Calculated properties

formula; symmetry; system; functional; remark; result
Ag₈Cu₇Al; P3m1, no. 156; -1.5% uniaxial deformation along [11-20]; GGA-PBE; doubtful; near-Fermi-level density of states (DOS, window half-width ≈ 0.4 eV) 0.291 states/eV per atom
Li₃Co₂AuO₆; C2/m, no. 12; -; WC; doubtful; near-Fermi-level density of states (DOS, window half-width ≈ 0.4 eV) 0.498 states/eV per atom
Zr7C3N4; C2/m; +0.8% biaxial strain in the (001) plane; GGA-PBE; -; "near-Fermi-level density of states (DOS, window half-width ≈ 0.4 eV) 0.272 states/eV per atom; E_strain 2.380 meV/atom; half-trace of the in-plane stress tensor (compression negative) 3.942 GPa"
NbSi₅C₆; P3m1, no. 156; ε_biax = +0.8% in the (0001) plane; GGA-PBEsol; -; "near-Fermi-level density of states (DOS, window half-width ≈ 0.4 eV) 0.195 states/eV per atom; E_strain 1.925 meV/atom; half-trace of the in-plane stress tensor (compression negative) 4.107 GPa"